Calculated properties

Q: What does r²SCAN give for YTi2Rh3 [P4/mmm]?
A: The volumetric mass density is 8.283 g cm⁻³, the mean nearest-neighbor separation is 2.687 Å, the cell length a is 3.090 Å, the lattice parameter c is 10.36 Å and the mean bond length between the Ti site and its 8 nearest neighbours is 2.649 Å.

Task: estimate the r²SCAN result for Al5Ga [C2, no. 5].
Answer: volumetric mass density 2.480 g cm⁻³, mean nearest-neighbor separation 2.567 Å, cell length a 12.27 Å, unit-cell parameter b 7.074 Å, lattice parameter c 7.611 Å and β (conventional cell) 123.9 deg

Task: estimate the r²SCAN result for Pb2MgSnS4 [P2/m].
Answer: volumetric mass density 5.961 g cm⁻³, mean nearest-neighbor separation 2.804 Å, cell length a 7.038 Å, unit-cell parameter b 4.045 Å, lattice parameter c 7.096 Å and β (conventional cell) 109.0 deg

Task: estimate the HSE06 result for Na3LiO2 [P-4m2, no. 115].
Answer: volumetric mass density 2.362 g cm⁻³, mean nearest-neighbor separation 2.295 Å, cell length a 3.773 Å, lattice parameter c 5.331 Å and mean bond length between the O site and its 8 nearest neighbours 2.311 Å

Q: What does r²SCAN give for TaZnNi [P63/mmc, no. 194]?
A: The volumetric mass density is 12.18 g cm⁻³, the mean nearest-neighbor separation is 2.521 Å, the cell length a is 4.302 Å, the lattice parameter c is 5.187 Å and the mean bond length between the Zn site and its 14 nearest neighbours is 2.772 Å.

Task: estimate the r²SCAN result for TiCu5 [F-43m, no. 216].
Answer: volumetric mass density 8.099 g cm⁻³, mean nearest-neighbor separation 2.498 Å, cell length a 6.693 Å and mean bond length between the Ti site and its 16 nearest neighbours 2.806 Å

Q: What does r²SCAN give for YCuZnAl [R3m, no. 160]?
A: The volumetric mass density is 5.456 g cm⁻³, the mean nearest-neighbor separation is 2.601 Å, the cell length a is 4.201 Å, the lattice parameter c is 14.63 Å and the mean bond length between the Y site and its 14 nearest neighbours is 3.217 Å.

Task: estimate the r²SCAN result for CaPtP [P63/mmc, no. 194].
Answer: volumetric mass density 7.378 g cm⁻³, mean nearest-neighbor separation 2.602 Å, cell length a 4.028 Å, lattice parameter c 8.527 Å and mean bond length between the Pt site and its 3 nearest neighbours 2.325 Å

Q: What does PBEsol give for Yb2ScInO [P4/mmm]?
A: The volumetric mass density is 8.844 g cm⁻³ and the mean nearest-neighbor separation is 2.477 Å.

Task: estimate the PBEsol result for EuVNiAs2 [I-4m2, no. 119].
Answer: volumetric mass density 7.715 g cm⁻³, mean nearest-neighbor separation 2.541 Å, cell length a 3.915 Å, lattice parameter c 11.56 Å and mean bond length between the Eu site and its 20 nearest neighbours 3.443 Å

Task: estimate the PBEsol result for YLu2ScO6 [P1, no. 1].
Answer: volumetric mass density 7.178 g cm⁻³, mean nearest-neighbor separation 2.124 Å, cell length a 6.442 Å, unit-cell parameter b 6.458 Å, lattice parameter c 6.460 Å and mean bond length between the Lu site and its 6 nearest neighbours 2.229 Å

Task: estimate the r²SCAN result for Si5GeP8 [R-3m].
Answer: volumetric mass density 3.142 g cm⁻³, mean nearest-neighbor separation 2.321 Å, cell length a 7.037 Å, lattice parameter c 17.04 Å, mean interatomic distance between germanium and its 4 nearest neighbouring atoms 2.450 Å and mean interatomic distance between silicon and its 4 nearest neighbouring atoms 2.342 Å

Task: estimate the r²SCAN result for Al2Zr2Zn [I4/mmm].
Answer: volumetric mass density 5.526 g cm⁻³, mean nearest-neighbor separation 2.843 Å, cell length a 3.165 Å, lattice parameter c 18.10 Å and mean bond length between the Al site and its 12 nearest neighbours 2.938 Å

Q: What does r²SCAN give for AuGa2AlSb4 [C2/m]?
A: The volumetric mass density is 7.347 g cm⁻³, the mean nearest-neighbor separation is 2.833 Å, the cell length a is 14.86 Å, the unit-cell parameter b is 4.118 Å, the lattice parameter c is 7.105 Å and the β (conventional cell) is 117.9 deg.

Task: estimate the r²SCAN result for purple plague (AuAl2) (biaxially strained by +1.2% in the (001) plane).
Answer: volumetric mass density 7.606 g cm⁻³, mean nearest-neighbor separation 2.611 Å, minimum first-shell distance around Al 2.611 Å, distance from aluminum to the furthest atom in its first coordination sphere 2.611 Å and εzz (z normal to the (001) plane) -1.450 %
When unstrained AuAl2 (fcc, Fm-3m) is measured, the density is 7.71 g/cm³ (X-ray density from lattice constant).

Task: estimate the r²SCAN result for In2GaAlP3As [Cm, no. 8].
Answer: volumetric mass density 4.356 g cm⁻³, mean nearest-neighbor separation 2.440 Å, cell length a 8.102 Å, unit-cell parameter b 8.075 Å, lattice parameter c 5.758 Å and β (conventional cell) 90.00 deg

Task: estimate the r²SCAN result for Ti5VAl2C4 [P-3m1].
Answer: volumetric mass density 4.387 g cm⁻³, mean nearest-neighbor separation 2.216 Å, cell length a 3.052 Å, lattice parameter c 18.41 Å and mean bond length between the V site and its 6 nearest neighbours 2.127 Å

Q: What does r²SCAN give for Cs2PdBr4 [I4/mmm]?
A: The volumetric mass density is 3.813 g cm⁻³, the mean nearest-neighbor separation is 2.820 Å, the cell length a is 7.855 Å, the lattice parameter c is 9.764 Å and the mean bond length between the Cs site and its 8 nearest neighbours is 3.711 Å.

Task: estimate the r²SCAN result for La2Mn3CoGe4 [C222, no. 21].
Answer: volumetric mass density 6.808 g cm⁻³, mean nearest-neighbor separation 2.653 Å, cell length a 5.942 Å, unit-cell parameter b 10.94 Å, lattice parameter c 5.942 Å and mean interatomic distance between manganese and its 4 nearest neighbouring atoms 2.552 Å

Q: What does r²SCAN give for Hf4CN3 [Amm2, no. 38]?
A: The volumetric mass density is 13.07 g cm⁻³, the mean nearest-neighbor separation is 2.286 Å, the cell length a is 3.128 Å, the unit-cell parameter b is 5.768 Å, the lattice parameter c is 10.81 Å and the mean bond length between the Hf site and its 6 nearest neighbours is 2.310 Å.

Task: estimate the r²SCAN result for CuInGa4Te8 [P-42m, no. 111].
Answer: volumetric mass density 5.606 g cm⁻³, mean nearest-neighbor separation 2.643 Å, cell length a 5.971 Å, lattice parameter c 12.28 Å and mean bond length between the Te site and its 3 nearest neighbours 2.672 Å

Task: estimate the r²SCAN result for In2MnCuF6 [Fm-3m, no. 225] (remark: doubtful).
Answer: volumetric mass density 5.389 g cm⁻³, mean nearest-neighbor separation 2.232 Å, cell length a 8.289 Å and mean bond length between the Cu site and its 6 nearest neighbours 2.093 Å

Task: estimate the r²SCAN result for CoNi3Si8 [Pm-3m, no. 221] (-2.25% uniaxial strain parallel to [110]).
Answer: volumetric mass density 5.028 g cm⁻³, mean nearest-neighbor separation 2.296 Å, minimum first-shell distance around Si 2.286 Å, distance from silicon to the furthest atom in its first coordination sphere 2.324 Å and mean lateral strain ε_lat 0.670 %

Q: What does r²SCAN give for Cs4Au2PSb [Amm2]?
A: The volumetric mass density is 5.747 g cm⁻³, the mean nearest-neighbor separation is 3.068 Å, the cell length a is 7.038 Å, the unit-cell parameter b is 11.38 Å, the lattice parameter c is 7.783 Å and the mean bond length between the Sb site and its 2 nearest neighbours is 2.681 Å.

Task: estimate the r²SCAN result for BaMoSe4 [I41/a, no. 88].
Answer: volumetric mass density 4.680 g cm⁻³, mean nearest-neighbor separation 2.490 Å, cell length a 6.742 Å, lattice parameter c 17.15 Å and mean first-shell distance at the Se site 2.316 Å

Task: estimate the r²SCAN result for rock-salt MgSe [Fm-3m] (-3% biaxial strain in the (001) plane).
Answer: volumetric mass density 4.386 g cm⁻³, mean nearest-neighbor separation 2.650 Å, minimum first-shell distance around Mg 2.650 Å, distance from magnesium to the furthest atom in its first coordination sphere 2.784 Å and εzz (z normal to the (001) plane) 1.908 %
When unstrained MgSe (rock salt, Fm-3m) is measured, the density is 4.2 g/cm³.

Q: What does r²SCAN give for Hf2ZrAl3 [Cmmm, no. 65]?
A: The volumetric mass density is 7.785 g cm⁻³, the mean nearest-neighbor separation is 2.961 Å, the cell length a is 4.244 Å, the unit-cell parameter b is 12.77 Å, the lattice parameter c is 4.167 Å and the mean bond length between the Al site and its 12 nearest neighbours is 2.985 Å.

Q: What does r²SCAN give for IrPdMg2 [Fm-3m, no. 225]?
A: The volumetric mass density is 9.561 g cm⁻³, the mean nearest-neighbor separation is 2.696 Å, the cell length a is 6.225 Å and the mean bond length between the Mg site and its 8 nearest neighbours is 2.696 Å.

Task: estimate the PBEsol result for VMoSi2 [Pmm2, no. 25].
Answer: volumetric mass density 6.176 g cm⁻³, mean nearest-neighbor separation 2.509 Å, cell length a 3.011 Å, unit-cell parameter b 3.773 Å, lattice parameter c 4.807 Å and mean bond length between the V site and its 12 nearest neighbours 2.698 Å

Task: estimate the r²SCAN result for NaK2Cl3 [I4/mmm, no. 139].
Answer: volumetric mass density 2.020 g cm⁻³, mean nearest-neighbor separation 2.944 Å, cell length a 4.337 Å, lattice parameter c 18.14 Å and mean bond length between the K site and its 6 nearest neighbours 3.080 Å

Q: What does r²SCAN give for CsRbCaBr4 [I4mm, no. 107]?
A: The volumetric mass density is 3.390 g cm⁻³, the mean nearest-neighbor separation is 3.031 Å, the cell length a is 5.651 Å, the lattice parameter c is 17.73 Å and the mean first-shell distance at the Br site is 2.843 Å.

Q: What does PBEsol give for ZrPd3Si2 [P6/mmm]?
A: The volumetric mass density is 8.256 g cm⁻³, the mean nearest-neighbor separation is 2.551 Å, the cell length a is 5.349 Å, the lattice parameter c is 3.788 Å and the mean bond length between the Pd site and its 8 nearest neighbours is 2.559 Å.